DFT results

Compound & Functional & Result \\
\hline
Σ3(111) grain boundary in Mo, second form, with its roomy atom taken out and S for its tight atom & PET-MAD (a learned potential) & GB segregation energy E_seg per defect -1.04 eV; excess volume ΔV/A 0.816 Å \\
P-doped a-Ti₀.₅₀(Si,Ge)0.50/Si₀.₅Ge₀.₅ interface (sample 1, dopant on Si site 3 in layer 1, coordination 1 Ti + 1 Ge + 2 Si) & r2SCAN (VASP, relaxed, force limit: 0.01) & segregation energy ΔE_seg vs. bulk -0.947 eV; ΔSBH for electrons -0.280 eV; added volume ΔV from the dopant -0.0946 Å3 \\
N migration along the O–Si⁴⁺–O path in a-SiO₂ (model A, around site 79, Si–O–Si angles 137° and 138°) & HSE06 (CP2K, on a learned potential's structure) & formation energy with the atom's chemical potential taken in crystalline Si 3.00 eV; net energy change on hopping -0.125 eV \\
sample 1 of the a-Ti₀.₅₀(Si,Ge)0.50/Si₀.₅Ge₀.₅ contact stack with B in place of Ge in the film (site 1, coordination shell of 1 Ti, 3 Ge and 1 Si) & r2SCAN (VASP, relaxed) & segregation energy ΔE_seg vs. bulk -0.114 eV; ΔSBH for electrons 0.258 eV; added volume ΔV from the dopant -12.9 Å3 \\